DFT results

When a neutral U vacancy in UWB4 (Cmmm) (24-atom cell) is calculated with hybrid DFT (HSE06) (remark: doubtful), the M_tot per cell is 5.946 μ_B. We ran TASK on a neutral vanadium antisite on the Ni site in Ni2O7PV (Cm) (cell size N_atoms = 33) and found that its M_tot per cell is 13 μ_B and its largest atomic spin magnetic moment is 1.943 μ_B. We ran DFT (PBEsol) on Mg substituting for Sc in Ra2ScSbO6 (Fm-3m) (1 in 4) (remark: doubtful) and found that its M_tot per cell is 0.293 μ_B and its largest atomic spin magnetic moment is 0.023 μ_B. We ran GAM on a neutral interstitial Cu atom (Cu(i)) in BaF6KV (P3m1) (cell size N_atoms = 27) and found that its M_tot per cell is 7 μ_B and its largest atomic spin magnetic moment is 2.318 μ_B.